clean W(110) surface after addition of 10.6 H/nm², recoil ejection of W from the surface, kick along the outward normal to the W atom, which has 10 W-W and 3 W-H bonds to the surface and lies 1.06 Å below the highest atom, 0.85 nm² cell at 0 K / RPBE on r2SCAN geometries (remark: the same calculation in r2SCAN missed its lab check on differences between elements' cohesive energies; the free atom's calculated spin isn't the real one's) / ΔE for removal of neutral W to infinity (all atoms frozen): 9.59 eV
Ga1 N1, interstitial H atom adjacent to a F atom occupying a N lattice site (H_i–F_N), net spin 0 μB at charge +3 and 1 μB at charge +2 / DD-r2SCAN + one-dimensional multiphonon theory with HSE06 coupling (remark: one charge is never the lowest (negative U); the pair isn't bound at some charges; one vibration describes it poorly; from an extrapolated curve; near or past the s-wave limit, so it only shows fast capture; such values missed their lab check badly, and real capture can be far faster) / direct MPE electron capture cross section at 300 K (initial charge +3): 1.4e-11 cm²
interstitial H atom in the vicinity of the a-HfO2/a-SiO2 interface, 4.0 Å into the amorphous HfO2 from interface 1, bonded to 1 O at charge +2, bonded to 3 Hf at charge -1 / DFT-HSE06 (remark: one site in one model; its depth differs with its charge; this method missed its lab check) / +1/-1 CTL referenced to the VBM of amorphous HfO2: 3.95 eV / conduction band minimum of amorphous HfO2 minus the (+1/-1) charge transition level: 1.61 eV / +1/-1 CTL referenced to the VBM of amorphous SiO2: 4.71 eV / conduction band minimum of amorphous SiO2 minus the (+1/-1) charge transition level: 2.76 eV
bare RuAl (110) substrate, surface Al atom (bonded to 6 Ru and 4 Al, and to Mg of the adsorbate; 0.1 Å below the adsorbate-free surface's top heavy atom; one of 2 alike) beside intact adsorbed MgCp2, coverage 1.00 per nm² / PBEsol ΔSCF on r2SCAN+rVV10 geometries (remark: its lab check passed, but had no case like this; partly dissociated, with a bond stretched by over 18%; at best metastable, as a reacted form is lower) / Al 2p3/2 CLS relative to the substrate component: 0.26 eV
In on Si's site near the interface of amorphous SiO2 on amorphous InGaZnO4 (model 2), 5.7 Å into the amorphous SiO2 from interface 1, at a site bonded to 4 O / DFT-r2SCAN (remark: one site in one model; shallow levels aren't counted) / q for E_VBM ≤ EF ≤ E_CBM in a-InGaZnO4: -1 e
clean Si0.25Ge0.75(001) with the 2×1 reconstruction, band of the Si-Si stretch of SiH3 bonded to Si (mixed with the motion of the slab's own bonds; one mode per cell) at the reacting site after the step Si2H6(g) → Si2H5* + H* (at the two atoms of one dimer (bare Si and bare Si)), 2.5 nm² cell / DFT-PBEsol (remark: the product may have lower forms) / mean internuclear distance r of the bonds taking part in the stretch: 2.357 Å
a-InZnO (In:Zn = 2:1), O atom (bonded to 3 In; 3.25 Å from the defect) at interstitial H (charge -1; as a hydroxyl; nearest metals Zn at 2.5 Å, Zn at 2.6 Å, In at 2.7 Å, In at 2.8 Å and In at 2.9 Å) / HSE06 on r2SCAN geometries (remark: such values missed their lab check; a learned potential made the glass; metals trap two of the electrons, and in HSE06 such forms are almost never as stable as charge +1; includes a lasting rearrangement of the glass) / ¹⁷O quadrupolar coupling constant C_Q: 3.85 MHz
hydroxylated hexagonal La2O3(0001) surface with 10.0 OH/nm², gain peak (mostly the antisymmetric deformation of CH3 bonded to Si) in the infrared difference spectrum (after less before, reacting groups only, field normal to the surface, 20 cm-1 line width) of the step O-H* + SiMe3(NMe2) → O-SiMe3* + HNMe2, 1.2 nm² cell / r2SCAN+rVV10 (remark: not checked against measurements; one of several forms of this termination; the product may have lower forms) / increase in infrared intensity per cell (equivalent single line of the same height): 4.0 km/mol
HfO2/Ge(001) interface with a nearby oxygen vacancy, 2.4 Å into the amorphous HfO2 from interface 1, the upper (001) face of Ge against HfO2, at a site bonded to 3 Hf, Fermi level at the VBM of Ge, against O2 molecules / HISS (remark: one site in one model; a lower structure may be missing; not checked against measurements) / defect formation energy in charge state +2: 2.05 eV
amorphous Ta2O5 with 4.7 OH per nm², reaction O-H* + O-Hf(NMe2)3* → (O)2Hf(NMe2)2* + HNMe2 (later ligand exchange; following O-H* + Hf(NMe2)4 → O-Hf(NMe2)3* + HNMe2; the grafted Hf is bonded to one O and one OH of the surface), 1.27 nm² cell / rev-vdW-DF2//r2SCAN+rVV10 (remark: r2SCAN+rVV10 missed its lab check on barriers; one patch of a glass that a learned potential made; the path ends above the lowest product, and the step's own rise may be far lower; the starting surface has a lower form) / overall activation energy, largest rise from any state to a later one, with desorption included: 1.62 eV
amorphous SiC:H dielectric whose H atomic fraction is 42% (represented by Si40C44H60), reaction Si-CH3 + HBr → Si-Br + CH4 of one molecule with one Si-CH3 bond, at one 1.88 Å bond picked for a low transition state, with the attacked Si bonded to 4 C, and the leaving C to 3 H and 1 Si at angles of 106°, 108° and 120° to the bond / r2SCAN+rVV10 (remark: this method missed its lab check on reaction energies; the glass is a bond-switching model) / energy of reaction (referenced to the free gas and pristine glass, with the byproduct desorbed to the gas phase, negative when favorable): -1.26 eV
gaseous Si(NMe2)(OMe)3, name: (dimethylamino)trimethoxysilane / binary-encounter-Bethe (BEB) theory on G0W0 levels//ωB97X-D3(BJ) (remark: not checked against measurements) / incident electron energy at maximum ionization cross section: 80 eV
hydroxylated α-Al2O3(0001) slab carrying 15.3 bridging OH groups per square nanometer of surface, O atom (in C4FeO4; bonded to C; 3.8 Å above the adsorbate-free surface's top heavy atom; one of 2 alike) of the adsorbed product of the step Fe(CO)5 → Fe(CO)4* + CO, coverage 0.73 per nm² / PBEsol ΔSCF on r2SCAN+rVV10 geometries (remark: its lab check passed, but had no case like this; the product may have lower forms; less sure, as electrons probably drifted into a level that the hole pulls down) / BE(O 1s) relative to E_vac of the surface prior to adsorption (single-line experimental calibration): 537.49 eV / O 1s CLS relative to the substrate component: 3.15 eV
O vacancy with added H and F near the interface of HfO2/SiO2 on Si0.75Ge0.25(001) strained to Si, 0.1 Å into the amorphous SiO2 from interface 1, the upper (001) face of Si0.75Ge0.25 against SiO2 / DFT-HSE06 (remark: one site in one model; not checked against measurements) / ΔE_rxn for passivation against H2 and F2 molecules at a mid-gap EF of Si0.75Ge0.25 (negative exothermic): -4.04 eV / passivation reaction energy (negative if exothermic) from HF (Fermi level at mid-gap of Si0.75Ge0.25): -1.14 eV
amorphous In-Ga oxide (In:Ga = 1:5), Ga atom (bonded to 5 O at 1.81 to 2.27 Å), defect-free, quenched sample 5 / LAK on r2SCAN geometries (remark: such values missed their lab check; a learned potential made the glass) / ⁷¹Ga QCC (C_Q): 23.9 MHz
Ti diffusion along the Cu(111)/N-terminated TiN(111) coincidence interface, matched at 4:3 surface cells, rotated by 30°, TiN strained by -2.4% and -2.4% / RPBE (remark: the same calculation in r2SCAN missed its lab check; an idealized interface) / ΔE_sub of Ti relative to the most stable Ti state there: 0.11 eV / ΔE(Ti_Cu–V_Cu) vs. the lowest-energy Ti configuration there: 0.00 eV
Ru(0001) slab with H adatoms in threefold fcc sites at full monolayer coverage, N atom (in C12H31MoN4, which has no bond to the surface; bonded to 2 C and Mo) of reacted Mo(NtBu)2(NMe2)2 (turned into C12H31MoN4 (with H from the slab, with no bond to the surface)), coverage 0.63 per nm² / PBEsol ΔSCF on r2SCAN+rVV10 geometries (remark: its lab check passed, but had no case like this; other products may be lower; a charge-transfer final state, so the main line may lie higher) / N 1s core-level binding energy (CLBE, Fermi-level reference, aligned to one measured peak): 398.92 eV
Ga1 P1, Cl atom occupying a P lattice site (Cl_P), neutral, Cl relaxed off the site, 1e20 defects/cm³, 300 K, relaxation-time approximation / r2SCAN + T-matrix and Boltzmann transport (remark: this method missed its lab check; rough, as an atom is too loosely held to be harmonic) / frequency below which phonons contribute 50% of κL: 0.99 THz / phonon mean free path (MFP) at which cumulative κ reaches 50% of the total: 760 nm
β-Si3N4, interstitial H atom adjacent to an O atom occupying a N lattice site (H_i–O_N), on the N site with 3 Si neighbours at a mean 1.74 Å, net spin 1 μB at charge -1 and 0 μB at charge -2, in a metastable form at charge -1 / HISS (remark: one charge is never the lowest (negative U); it has rearranged away from the named sites; the pair isn't bound at some charges; one vibration describes it poorly; such barriers missed their lab check, and real ones can be far lower) / classical electron-capture energy barrier from the crossing of the configuration-coordinate curves, initial charge -1: 0.01 eV / Marcus barrier for electron capture in charge state -1: 0.00 eV / Marcus activation energy for hole capture by the defect in charge state -2: 0.75 eV
amorphous Ga-Zn oxide (Ga:Zn = 2:1), O atom (neighbours Ga at 1.91 Å (which has 3 O), Zn at 1.94 Å (4 O), Zn at 2.11 Å (4 O), Zn at 2.13 Å (4 O); 2.37 Å from the defect) at an O vacancy (charge 0; the missing O was bonded to 2 Ga and 1 Zn; nearest metals Ga at 1.4 Å, Ga at 1.5 Å, Zn at 2.1 Å, Zn at 3.1 Å and Ga at 3.1 Å) / DFT-r2SCAN (remark: not checked against measurements; a learned potential made the glass; with the core hole its sign may differ) / initial-state chemical shift of the O 1s binding energy from its mean in the defect-free film: 0.36 eV / change in the atom's initial-state O 1s binding energy on introducing the defect: 0.29 eV
V_O+F near the SiO2/relaxed Si0.5Ge0.5(001) interface, 0.0 Å into the amorphous SiO2 from interface 1 / DFT-r2SCAN (remark: one site in one model; a metastable level in HSE06; its depth differs with its charge; the same calculation in HSE06 missed its lab check) / ε(+1/0) − E_VBM, Si0.5Ge0.5: 0.26 eV / ε(0/-1) − E_VBM, Si0.5Ge0.5: 0.31 eV
AlN(10-10) passivated with NH2 on Al and H on N, one on each top-layer atom, reaction N-AlMe(OiPr)* + N2H4 → N-Al(OiPr)(NHNH2)* + CH4 (co-reactant's ligand exchange; following N-H* + AlMe2(OiPr) → N-AlMe(OiPr)* + CH4; the grafted Al is bonded to one N and one NH2 of the surface), 0.93 nm² cell / transition-state theory on r2SCAN+rVV10 (remark: this method missed its lab check on barriers; a higher saddle may lie on the way; a lower path may exist) / log rate (base 10, s⁻¹ per free site) with the gas at 1 Torr as the initial state, at 100 °C: -11.7 / log rate (base 10, s⁻¹ per free site) with the gas at 1 Torr as the initial state, at 200 °C: -8.8 / log rate (base 10, s⁻¹ per free site) with the gas at 1 Torr as the initial state, at 300 °C: -6.8 / log rate (base 10, s⁻¹ per free site) with the gas at 1 Torr as the initial state, at 400 °C: -5.4 / log10(k/s⁻¹) from the adsorbed state at 100 °C: -7.8 / log10(k/s⁻¹) from the adsorbed state at 200 °C: -3.5
HfZrO4 in Pc, Sr on Hf's site next to interstitial H, polar orthorhombic phase, Hf and Zr in alternate (001) planes, charge 0, spin 1/2, about C1 symmetry, nucleus: Zr with 7 O at 2.02 to 2.31 Å, 2.1 Å from the atom with the most spin / DD-PBE0 on HSE06 geometries (remark: this charge is never the stable one) / CQ(⁹¹Zr): -20.1 MHz / atomic spin population (Voronoi partitioning): -0.012 electrons
heavily doped AlP (F-43m) with 3.12% substitution of P by Ge ([Ge] = 7.6×10²⁰ cm⁻³), periodic array of neutral dopants, at the undoped r2SCAN lattice, site symmetry -43m, no spin-orbit coupling / LAK on r2SCAN geometries (remark: not checked against measurements; another form is close in energy, and other methods may prefer it; its carriers are neither clearly free nor bound; the valence band edge is ill-defined) / calculated band center of the minority-spin Ge p states within the gap relative to E_VBM: 0.30 eV / calculated bottom of the minority-spin Ge p level in the gap above the valence band edge: 0.09 eV / calculated top of the minority-spin Ge p level in the gap above the valence band edge: 0.46 eV / filling fraction of the minority-spin Ge p state in the bandgap: 69 % / Ge-projected weight of the minority-spin Ge p level within the bandgap: 32 %
interstitial In atom in the vicinity of the a-Al2O3/a-InGaZn4O7 interface, 1.6 Å into the amorphous InGaZn4O7 from interface 2, bonded to 5 O at charge +3, bonded to 4 O + 1 Zn at charge +1 / TASK (remark: one site in one model; shallow levels aren't counted; includes a wider rearrangement of the stack; the defect moves or rebonds away from this site; its depth differs with its charge) / thermodynamically stable charge state with EF at the valence band maximum of amorphous InGaZn4O7: 3 e / most stable charge state when EF lies at the CBM of a-InGaZn4O7: 1 e
hydroxylated monoclinic HfO2(-111), with 2.3 terminal OH and 2.3 bridging OH per nm², band of the Hf-O stretch of OH bonded to Hf (one mode per cell) at the reacting site after the step O-H* + RuCp2 → O-Ru(C5H5)* + CpH, 1.3 nm² cell / r2SCAN+rVV10 (remark: not checked against measurements; the product may have lower forms; less sure, as it couples to atoms that were held) / IR intensity per cell from the dynamic dipole normal to the surface: 19 km/mol
amorphous oxide with a metal composition of In:Ga:Zn = 2:1:1, Ga atom (bonded to 5 O; to 4 O without the defect; 3.22 Å from the defect) at an O vacancy (charge +2; the missing O was bonded to 1 In, 2 Ga and 1 Zn; nearest metals In at 1.9 Å, Ga at 2.2 Å, Zn at 2.2 Å, Ga at 2.3 Å and Zn at 2.9 Å) / DFT-r2SCAN (remark: not checked against measurements; a learned potential made the glass; without the cell's charged background, about 0.2 eV higher per unit of positive charge; with the core hole its sign may differ) / initial-state chemical shift of the Ga 1s binding energy from its mean in the defect-free film: 0.32 eV / change in the atom's initial-state Ga 1s binding energy on introducing the defect: 0.09 eV
CH2CH2I adsorbed on Mo(110) precovered with 5.3 I per nm², 1.12 nm² cell / rev-vdW-DF2 (remark: this method missed its lab check on clean surfaces; the layer rearranges into a higher form than its reference, and a lower one may exist) / formation energy relative to CH4(g), HI(g) and H2(g): 1.49 eV
Ta(110) with 7.3 F/nm² on the terrace, etch step *TaF2 + *F → TaF3(g) (the Ta is an adatom, and takes F from the terrace), 1.23 nm² cell / r2SCAN+rVV10 (remark: not checked against measurements) / reaction energy to the adsorbed products, before desorption: 0.82 eV / reaction energy with the product kept adsorbed in its lowest-energy geometry found: 0.70 eV
Hf in place of one Si atom in the top plane of the Si-terminated ZrSi2(021) surface, axes c < a < b / r2SCAN+rVV10 on rescaled rev-vdW-DF2 geometries (remark: the same calculation in rev-vdW-DF2 missed its lab check on pure metals) / E_sub (Hf replacing Si, solid Hf and Si as references): 2.08 eV / E_segr from a like site at 5.6 Å depth to this site (negative if exothermic): 0.49 eV
crystalline InAlP2 (P-4m2) with 6.8×10²⁰ cm⁻³ of Sn impurities at 6.25% Al-site occupancy, ordered alloy, periodic array of neutral dopants, at the undoped r2SCAN lattice, no spin-orbit coupling / HSE06 on r2SCAN geometries (remark: not checked against measurements) / calculated Eg (undoped host): 2.267 eV
InP in P63mc, wurtzite structure, in shear on (0001) along [2-1-10], other stresses relaxed / DFT-r2SCAN / small-strain shear modulus: 28.2 GPa